## TaNbC2 (P-6m2)
DFT (PBEsol) results
remark: without LO-TO splitting
top zone-centre optical mode: 697 cm^-1

## ScInGaN3 (P21/m)
DFT (PBE) results
remark: without LO-TO splitting
top zone-centre optical mode: 614 cm^-1

## Ga2InSb3 (Cm)
SevenNet-0 (machine-learned potential) results
remark: without LO-TO splitting
top zone-centre optical mode: 176 cm^-1

## IrWO4 (Cmmm)
DFT (PBEsol) results
remark: without LO-TO splitting
top zone-centre optical mode: 748 cm^-1

## WNb2CN2 (P3m1)
DFT (PBE) results
remark: without LO-TO splitting
top zone-centre optical mode: 688 cm^-1

## Sn2Ni2ZrHf (R3m)
DFT (PBE) results
remark: without LO-TO splitting
top zone-centre optical mode: 223 cm^-1

## In2Cu3ScO6 (C2/m)
DFT (PBEsol) results
remark: without LO-TO splitting
top zone-centre optical mode: 665 cm^-1

## AgAuPt2 (C2/m)
DFT (PBEsol) results
remark: without LO-TO splitting
top zone-centre optical mode: 197 cm^-1

## WSiC2 (P63mc)
DFT (PBEsol) results
remark: without LO-TO splitting
top zone-centre optical mode: 778 cm^-1

## Cu3InO2 (R-3m)
MACE-MPA-0 (machine-learned potential) results
remark: doubtful: it relaxed to a cell whose proportions differ from the given one's by over 8%; without LO-TO splitting
top zone-centre optical mode: 610 cm^-1

## Hf2Zr2CN3 (P-3m1)
DFT (PBEsol) results
remark: without LO-TO splitting
top zone-centre optical mode: 704 cm^-1

## InMo3Te3 (P63/m)
r2SCAN meta-GGA results
remark: without LO-TO splitting
top zone-centre optical mode: 279 cm^-1